- trigonal Fe₄Ti₃SiTe₂ in P3m1, No. 156: r2SCAN+rVV10 shear modulus G 108 GPa, Young's modulus 270 GPa